Computed values

| Compound | Symmetry | System | Method | Remark | Result |
|---|---|---|---|---|---|
| AgTe2Se | I4/mmm, no. 139 | -4.5% strain along the [001] axis, no transverse cell relaxation | PBEsol | - | D(E) averaged from about 0.2 eV below to about 0.2 eV above E_F 0.465 states/eV per atom; average v_F 7.505 10⁵ m/s; stress along the uniaxial loading direction (positive for tension) -5.750 GPa |
| Li3Ga | Fm-3m | - | PBEsol | - | D(E) averaged from about 0.2 eV below to about 0.2 eV above E_F 0.389 states/eV per atom; G_VRH 17.93 GPa; VRH Young's modulus 44.46 GPa; Voigt-Reuss-Hill Poisson ratio ν_VRH 0.240 |
| Pt2Si3C3Sn2 | P3m1, no. 156 | (11-20) biaxial strain, ε = -1.2% | rVV10 | - | D(E) averaged from about 0.2 eV below to about 0.2 eV above E_F 0.262 states/eV per atom; total energy per atom referenced to zero strain 3.605 meV atom⁻¹; average in-plane stress (σ_xx + σ_yy)/2 (tensile > 0) -3.406 GPa |
| RuTiCN | P6_3mc, no. 186 | at 2 GPa | SCAN | - | D(E) averaged from about 0.2 eV below to about 0.2 eV above E_F 0.415 states/eV per atom |
| Sn2GeC | P-4m2, no. 115 | (001) biaxial strain, ε = -1% | revPBE | doubtful | D(E) averaged from about 0.2 eV below to about 0.2 eV above E_F 0.143 states/eV per atom |
| K | Im-3m | - | LDA+SOC | - | D(E) averaged from about 0.2 eV below to about 0.2 eV above E_F 0.741 states/eV per atom; average v_F 8.289 10⁵ m/s |
| ordered W0.5Mo0.5N | Imm2, no. 44 | uniaxial strain ε = -2% along [100] | r2SCAN | - | D(E) averaged from about 0.2 eV below to about 0.2 eV above E_F 0.508 states/eV per atom; average v_F 6.049 10⁵ m/s; total energy per atom referenced to zero strain 7.646 meV atom⁻¹; stress along the uniaxial loading direction (positive for tension) -11.68 GPa |
| ordered PdSe0.5Te0.5 | P-6m2, no. 187 | (11-20) biaxial strain, ε = -1% | PBE | - | D(E) averaged from about 0.2 eV below to about 0.2 eV above E_F 0.548 states/eV per atom; total energy per atom referenced to zero strain 1.018 meV atom⁻¹; average in-plane stress (σ_xx + σ_yy)/2 (tensile > 0) -0.829 GPa |
| Ba2SnPbO6 | P4/mmm | - | revTPSS | doubtful | D(E) averaged from about 0.2 eV below to about 0.2 eV above E_F 0.041 states/eV per atom |
| B2NAs | C2/m | - | r2SCAN+rVV10 | doubtful: the cells may differ in a second way, such as a distortion that only some of them made, so their differences needn't come from the stated change | D(E) averaged from about 0.2 eV below to about 0.2 eV above E_F 0.127 states/eV per atom |
| ZrW2MoN4 | P2/m, no. 10 | +1.6% strain along the [100] axis, no transverse cell relaxation | PBE | doubtful: the k-mesh, or the interpolation on it, may be too coarse | D(E) averaged from about 0.2 eV below to about 0.2 eV above E_F 0.426 states/eV per atom |
| ZrSnSe4 | - | sheet, on the lattice of TiSnSe4 | PBEsol | - | D(E) averaged from about 0.2 eV below to about 0.2 eV above E_F 0.185 states/eV per atom |